First-principles data

In2SeS, sheet, +0.5% biaxial strain in its plane
functional: optB88-vdW
reciprocal of the direction-averaged inverse hole effective mass: 3.219 m0

RuSi in P63/mmc
functional: AM05
atomic volume: 13.9 Å³/atom

GeZrSi2O8 in Amm2, no. 38, pressurized to 1.5 GPa
functional: DFT-PBE
atomic volume: 10.5 Å³/atom

YInO3 in R32, no. 155
functional: MACE-MPA-0 (machine-learned potential)
formation enthalpy: -2.67 eV atom⁻¹

Pb2SnNb3O9 in P4/mmm, no. 123
functional: MACE-MPA-0 (machine-learned potential)
C44: 35.40 GPa
ν_VRH: 0.381
longitudinal acoustic velocity (polycrystalline average): 5.728 km/s
transverse elastic wave velocity in the polycrystal: 2.508 km/s
Debye temperature from elastic wave velocities: 350.3 K

Co3Ni2Si10 in C2/m, no. 12, uniaxial [100] strain of -1%
functional: DFT (LDA)
electronic density of states near the Fermi level (within about 0.4 eV): 0.214 states/eV per atom
E_strained − E_unstrained: 0.986 meV/atom
uniaxial normal stress (compression negative): -2.653 GPa

TaNb3V2C6 in C2/m, no. 12
functional: DFT-PBEsol
atomic volume: 10.3 Å³/atom

CoNi6Cu in P4/mmm, no. 123
functional: DFT (r2SCAN)
electronic density of states near the Fermi level (within about 0.2 eV): 0.892 states/eV per atom
spin polarisation near the Fermi level: -65.86 %
maximum spin magnetic moment on a single atom: 2.015 Bohr magnetons

Li16Ta2N8O in R-3, no. 148
functional: MACE-MPA-0 (machine-learned potential)
atomic volume: 9.9 Å³/atom

Ba2SnTiO6 in Amm2, no. 38, uniaxial [001] strain of +0.5%
functional: PET-OMAD-S (machine-learned potential)
atomic volume: 13.5 Å³/atom

As4S3Te3 in R3m, no. 160
functional: PBE+D3(BJ)
remark: doubtful: the gap is so narrow that the bands may be inverted
effective mass of electrons: 0.23 m0

MoVSn2Se8 in Pm, +1.6% biaxial strain in the (001) plane
functional: LAK
computed VBM–CBM gap: 0.00 eV

MgIr6Ga6 in P6/mmm, no. 191
functional: DFT-PBEsol
electronic density of states near the Fermi level (within about 0.4 eV): 0.629 states/eV per atom

CuPt-ordered In2SbAs
functional: DFT-PBEsol
cell parameter a: 4.460 Å
lattice parameter c: 21.88 Å
ρ: 5.633 g cm⁻³
average nearest-neighbor distance: 2.686 Å
shortest Sb–neighbor distance in the first coordination shell: 2.775 Å
longest Sb bond length in the first coordination shell: 2.823 Å

RuNi3Si8 in Cmmm, no. 65, +1% biaxial strain parallel to (001)
functional: DFT-PBE
electronic density of states near the Fermi level (within about 0.4 eV): 0.240 states/eV per atom

SrCaTi2O6 in Cmcm, no. 63, -1% biaxial strain parallel to (001)
functional: rigid-ion Morse (force field)
atomic volume: 11.6 Å³/atom